Q: What does HSE06 give for Cs4Sn2Te7 in No. 5?
A: The computed band gap is 1.75 eV.